First-principles data

| formula | theory | remark | migration barrier in the easiest direction minus the bulk's, plus the segregation energy [eV] |
|---|---|---|---|
| diffusion of the Si self-interstitial along the (112)[1-10] symmetric tilt grain boundary in C11b MoSi2 | PBEsol | not checked against measurements | -3.38 |